According to r²SCAN+rVV10, Mg₃Te₂Se [Cc, No. 9] has an electron density-of-states effective mass of 0.20 m_0, a hole density-of-states effective mass of 2.61 m_0, a minimum interband spacing to the next-higher band over near-edge electron states of 0.88 eV, a m*e along the lightest axis of 0.21 m_0, a m*e along the heaviest axis of 0.21 m_0 and an energy separation between the CBM and the opposite-spin conduction band edge of 0.00 eV.